pristine Cu2O(111), surface Cu atom (bonded to H and O; 0.8 Å below the adsorbate-free surface's top heavy atom) beside reacted SiH3(NiPr2) (split into C6H16NSi (on Cu and O) and H (on Cu)), surface coverage 0.81 nm⁻² / HSE06 ΔSCF on r2SCAN+rVV10 geometries (remark: its lab check passed, but had no case like this; another termination may be more stable; the surface is metastable, as it has a lower form; includes a rearrangement of the slab; other products may be lower; less sure for a transition metal in a compound) / Cu 2p3/2 CLS relative to the substrate component: 0.57 eV